Simulation summary

According to PBEsol, a perovskite-type SrTiO3/CaZrO3 superlattice with (110) interfaces (1 and 1 cation planes in turn, stress-free, space group Ccc2) (remark: not checked against measurements) has a softest optical mode frequency at Γ (40 atoms per cell, LO-TO splitting not included) of 68 cm⁻¹ and a maximum zone-center optical frequency ω_max for the 40-atom cell excluding LO-TO splitting of 799 cm⁻¹.

At the BEEF-vdW on rescaled rev-vdW-DF2 geometries level, In in place of one Rh atom 4.0 Å below the Rh(110) surface (remark: the same calculation in rev-vdW-DF2 missed its lab check on pure metals) shows a formation energy of substitutional In at the Rh site relative to InH3(g) − 3/2 H2(g) and Rh(s) of -2.40 eV and an energy of the impurity at this site relative to the same kind of site 5.2 Å deep (negative means more stable here) of -0.08 eV.

At the ωB97M-V/SMD//B3LYP-D4 level, the first intermediate (INT1) in the aqueous reaction of H3PO4 with Si(NH2)2F-NHSiH3 (silicon nitride cluster model, Si-N scission) (no further explicit waters, etchant at 1 mol/L, associative path; at this point: adduct) shows a Wiberg bond order between the central Si and the leaving N of 0.82, a net atomic charge of the silicon centre from intrinsic atomic orbitals of 1.80 e, an IAO charge on the leaving N of -1.17 e and a Wiberg bond index of the newly formed Si–O bond of 0.58.

According to HSE06 on r²SCAN geometries (VASP), Sn substituting for Si at the (111) coherent twin boundary in Si [Fd-3m, No. 227] (defect charge of 0) (remark: not checked against measurements) has a ΔE_seg (site adjacent to the fault plane, nearest position, negative = segregation favored) of -0.050 eV.

According to r²SCAN+SOC + Boltzmann transport with a constant mean free path, La5Ru2 [C2/c, No. 15] (crystal structure from r²SCAN, cell edges b, c, a in order of increasing length) (remark: not checked against measurements) has a transverse ordinary magnetoresistance Δρ/ρ_0 (three-axis mean, B × mean free path = 100 T·nm) of 5.4 %, a transverse ordinary magnetoresistance Δρ/ρ_0 (three-axis mean, B × mean free path = 1000 T·nm) of 120 %, a longitudinal orbital MR (three-axis average, field × mean free path = 100 T nm) of 2.7 % and a longitudinal orbital MR (three-axis average, field × mean free path = 1000 T nm) of 40 %.

At the binary-encounter-Bethe (BEB) theory on Hartree-Fock orbitals with an ωB97M-V threshold level, gaseous ZrCl2(NMe2)2 (name: dichlorobis(dimethylamido)zirconium) (remark: not checked against measurements; Hartree-Fock's electronic state may differ from DFT's) shows a peak total electron-impact ionisation cross-section of 24.9 Å² and an electron energy at the peak of the ionisation cross section of 76 eV.

At the HSE06 level, Au replacing Hf in monoclinic HfO2 (overall spin moment 1 μB when the defect charge is -2, 0 μB when it is -3) (remark: it has rearranged away from the named sites) shows a triple acceptor level (-2/-3) above E_v of 3.58 eV and a triple acceptor level (-2/-3) below E_c of 2.14 eV.

According to r²SCAN, an In atom (neighbours O at 2.11, 2.16, 2.19, 2.19, 2.20 and 2.27 Å; nearest metal Ga at 3.12 Å; 2.08 Å from the defect) at an O vacancy (charge +2; the missing O was bonded to 2 In and 2 Ga; nearest metals In at 2.1 Å, Ga at 2.4 Å, Ga at 2.5 Å, In at 2.5 Å and Ga at 3.6 Å) in amorphous InGaO_x (In/Ga = 1/2) (remark: such values missed their lab check, which had only other elements; a learned potential made the glass) has a C_Q(¹¹⁵In) of 127 MHz and an electric field gradient asymmetry parameter of 0.85.

At the PBEsol level, Ta on Al's site in theta-CuAl2 [I4/mcm] (remark: not checked against measurements) shows a defect relaxation volume of -0.1 Å^3, a biaxial strain coefficient of the formation energy, (001) plane, tensile strain positive of 1 meV/% and a formation energy change per unit tensile strain under [100] uniaxial stress of 0 meV/%.

According to a mean-field microkinetic model on optB88-vdW//rev-vdW-DF2 (worse than guessing on published processes), thermal ALD of Mo3Si on Si-terminated Mo3Si(110) from Mo((CH3)3CN)2(N(CH3)2)2, then SiH4, then H2 (doses: 10 Pa for 2 s then 100 Pa for 10 s then 100 Pa for 10 s, with 5 s purges) (remark: this model missed its lab check; growth from the precursor alone may be false; the model has no sink for the precursor's carbon, so any that stays limits growth; saturation is unsure, as dense layers rebuild the surface; no growth of Mo3Si, with solid Si3N4 favoured; that may be false, as this functional puts deposition too far uphill) has a net Mo loading per cycle at T = 100 °C of 0.00 atoms/nm², a net Si loading per cycle at T = 100 °C of 0.00 atoms/nm², a net Mo loading per cycle at T = 200 °C of 0.00 atoms/nm² and a net Si loading per cycle at T = 200 °C of 0.00 atoms/nm².

According to HSE06, Sn replacing Zr in t-ZrO2 (Δμ_i = 0 for all elements, relative to the elemental phases) (remark: a hybrid suits this metal reservoir poorly; not checked against measurements) has a defect formation energy at mid-gap of 6.22 eV, an equilibrium charge state for a mid-gap Fermi level of 0.00 e, a formation energy (charge 0, Fermi level at VBM) of 6.22 eV and a formation energy (charge -2, Fermi level at VBM) of 15.09 eV.

At the PBE0-D3(BJ)//ωB97X-D3(BJ) level, the gas-phase dissociative ionization e⁻ + GaHEt2 → GaEt2 + H⁺ + 2 e⁻ (remark: not checked against measurements) shows a thermochemical threshold at 0 K of 16.89 eV.

At the rev-vdW-DF2 level, surface decomposition of Mo(C2H5)* to Mo* + C2H5* over Mo(110) (remark: this method puts whole depositions too far uphill) shows an energy of reaction with all species adsorbed separately of -0.36 eV.

At the B2GP-PLYP-D3(BJ)//ωB97X-D3(BJ) level, gaseous AlH(iPr) (name: hydrido(isopropyl)aluminium) (remark: not checked against measurements) shows a vertical ionisation energy (VIE) of 7.09 eV, a vertical electron affinity (VEA) of 0.58 eV, an adiabatic electron affinity EA_ad of 0.93 eV and an E(neutral) − E(anion) at the anion's equilibrium geometry of 1.18 eV.

According to r²SCAN, Ga segregated at the Σ5 (310)[001] symmetric tilt grain boundary in fcc Ag (interstitial site of lowest energy, 1 impurity atom per 1.07 nm²) (remark: this method missed its lab check) has an E_seg vs. substitutional solute in bulk Ag (E_seg < 0: segregation favored) of -0.22 eV.

At the r²SCAN ΔSCF on r²SCAN+rVV10 geometries level, an N atom (in a molecule with no bond to the surface; bonded to H and 3 C; donating an H bond to O) of intact adsorbed NMe3 on (111)-oriented TiN with O on every N site of the next growth layer and H attached to one of every three such O atoms (θ = 1.08 nm⁻²) (remark: not checked against measurements; an idealized termination; the hole is probably overscreened in this small cell; a charge-transfer final state, so the main line may lie higher) shows a core-level N 1s binding-energy shift (relative to N bonded to 3 C in gaseous NMe3, after adding the adsorbate-free surface's work function) of 1.47 eV and a final-state (screening) part of the N 1s shift (relative to N bonded to 3 C in gaseous NMe3, after adding the adsorbate-free surface's work function) of -1.59 eV.

At the r²SCAN+rVV10 level, monolayer MoS2 with 5.7 O per nm² adsorbed (1.40 nm² supercell) (remark: a rebuilt layer, which a real surface needn't reach; from a provisional projection) shows a back-bond strength as mean ICOHP before modification, Mo–S bonds that stay intact at surface Mo bonding to 1 added O of -3.46 eV and an average Mo-S back-bond ICOHP after surface modification (unbroken bonds, surface Mo with 1 added O) of -3.54 eV.

According to DD-RSH-CAM, Cr on W's site in 2H-WS2 [P63/mmc] has a nearest-neighbour distance d_NN of Cr (neighbour: S), charge 0 of 2.35 angstrom, an off-center distance of the Cr dopant, charge state 0 of 0.01 angstrom, a nearest-neighbour distance d_NN of Cr (neighbour: S), charge -1 of 2.35 angstrom, an off-center distance of the Cr dopant, charge state -1 of 0.10 angstrom, a nearest-neighbour distance d_NN of Cr (neighbour: S), charge -2 of 2.35 angstrom and an off-center distance of the Cr dopant, charge state -2 of 0.10 angstrom.

According to r²SCAN molecular dynamics, one impact of a neutral 5 eV H atom on NH2- and NH-terminated a-Si3N4 (rearranged structure) (incidence: normal, impact parameters: 1.12 Å (N, 4.2 Å deep) and 0.41 Å (Si, 5.2 Å deep), slab temperature: 0 K, depth origin: topmost host atom, positive downward) (remark: the total energy wasn't well conserved; one trajectory, not a mean; a learned potential made the glass) has a kinetic energy of the projectile at t = 55.4 fs of 4.03 eV.

At the TASK level, an N dangling bond (backed by two Si) near the interface of SiO2 on Si3N4 (2.9 Å into the amorphous Si3N4 from interface 2) (remark: one site in one model; shallow levels aren't counted) shows an equilibrium charge state for E_F = E_VBM of a-Si3N4 of 0.00 e and a stable defect charge for the Fermi level at the bottom of the conduction band of amorphous Si3N4 of -1 e.

At the PBEsol on r²SCAN geometries level, an additional boron atom in the amorphous Ru50Ta50 matrix (optimized from starting points in the largest free-volume pockets, avg. over sites) (remark: the same calculation in r2SCAN missed its lab check; a learned potential made the glass; single hops understate the barrier to diffusion) shows a min E_m (single hop) of 1.16 eV.

At the r²SCAN+rVV10 with PBEsol's Born charges and ε∞ level, rutile-phase TiO2 with 1 substitutional Ge on the Ti sublattice per 8-formula-unit supercell ((101)-oriented film fully strained on RuO2, P-1 symmetry, axes of the ideal rutile cell, monodomain at 0 K and fixed strain) (remark: this method missed its lab check; undoped rutile TiO2 comes out much too soft) shows a mean static relative permittivity of 128, a static relative permittivity along the film normal of 147, an ε_a(0) of 138, a static permittivity ε_b of 109 and a c-axis static κ of 138.

According to ωB97M-V without VV10//ωB97X-D3(BJ), gaseous WFCl4 (name: tetrachlorofluorotungsten) has a molecular dipole moment of 0.50 D.

According to r²SCAN + Boltzmann transport, CrB-type CaSi [Cmcm] (remark: this method missed its lab check) has an electron mean free path λ along a at 295 K, from the ρλ product and the phonon-limited resistivity of 7.87 nm, a λ_b at 295 K, electron mean free path from (ρλ)_b/ρ_ph,b of 8.04 nm, a phonon-limited electron mean free path at 295 K along the c axis, calculated as ρλ divided by the phonon-limited resistivity of 9.26 nm, a current-weighted average electronic mean free path in the a direction at 295 K of 8.95 nm, a current-weighted electron mean free path along the b axis at 295 K of 9.61 nm and a λ_e along c (current-weighted, T = 295 K) of 10.5 nm.